{"formula": "amorphous Si3N4 with 4.3 NH2 and 4.3 NH per nm²", "case": "reaction N-H* + SiCl4 → N-SiCl3* + HCl, 1.16 nm² cell, gas at 10 Pa", "xc": "transition-state theory on rev-vdW-DF2//r2SCAN+rVV10", "remark": "not checked against measurements; its edge-sharing tetrahedra may be unusually reactive; one patch of a glass that a learned potential made; the adsorbed by-product has given its proton to another atom; the slab has a lower form", "Ea for desorption of the gaseous product (Arrhenius, 250 °C) [eV]": 1.10, "log10 of the desorption rate constant of the gaseous product in s⁻¹ at 250 °C": 5.7}
{"formula": "amorphous SiO2 with 4.1 OH per nm²", "case": "reaction [C2H3O2]* + Ru(dmbd)(CO)3 → [C2H3O2]Ru(dmbd)(CO)2* + CO (Ru(dmbd)(CO)3 = tricarbonyl(2,3-dimethylbutadiene)ruthenium) at a full inhibitor layer of acetic acid (bound by AcOH + OH* → C2H3O2* + H2O; 3.4 per nm²), 1.45 nm² cell, gas at 10 Pa", "xc": "transition-state theory on rev-vdW-DF2//r2SCAN+rVV10", "remark": "not checked against measurements; one patch of a glass that a learned potential made; the slab has a lower form; with estimated vibrations", "Ea for desorption of the gaseous product (Arrhenius, 250 °C) [eV]": 0.15, "log10 of the desorption rate constant of the gaseous product in s⁻¹ at 250 °C": 11.2}